Calculated properties

| Crystal | Symmetry | Method | Net magnetic moment [μB/atom] |
|---|---|---|---|
| Mn3Co3B2 | Pmmm | r2SCAN meta-GGA | 1.72 |
| Zn3Mg3Ca2Ge3 | P-62m, hexagonal | r2SCAN meta-GGA | 0.00 |
| BaAl2 | Fd-3m | r2SCAN meta-GGA | 0.00 |
| Pt3Zr3Hf2B | P63/mcm, hexagonal | r²SCAN+rVV10 | 0.00 |
| indium triphosphide | R-3m, rhombohedral | r²SCAN+rVV10 | 0.00 |
| bismuth fluoride | Ama2, orthorhombic | r2SCAN meta-GGA | 0.00 |
| Ni2Ca5O8 | Immm, orthorhombic | r2SCAN meta-GGA | 0.00 |
| B2 TlCa | - | r2SCAN meta-GGA | 0.00 |